{"formula": "bulk diffusion of Bi in Cu", "xc": "RPBE", "remark": "the same calculation in r2SCAN missed its lab check", "activation energy including any defect formation [eV]": 1.27}
{"formula": "Br diffusion along the Σ5 (310)[001] symmetric tilt grain boundary in fcc Rh", "xc": "r²SCAN", "remark": "this method missed its lab check", "activation energy including any defect formation (along [001]) [eV]": 1.64, "activation energy including any defect formation (along [1-30]) [eV]": 1.64, "activation energy in the easiest direction minus the bulk's [eV]": -1.24, "activation energy in the easiest direction minus the bulk's, plus the segregation energy [eV]": -2.82}
{"formula": "Mo diffusion along the (20-21)[1-210] symmetric tilt grain boundary in hcp Ru", "xc": "GGA-PBEsol", "remark": "the same calculation in r2SCAN missed its lab check", "activation energy including any defect formation (along [1-210]) [eV]": 3.27, "activation energy including any defect formation (along [10-1-4]) [eV]": 4.64, "activation energy in the easiest direction minus the bulk's [eV]": -2.29, "activation energy in the easiest direction minus the bulk's, plus the segregation energy [eV]": -2.51}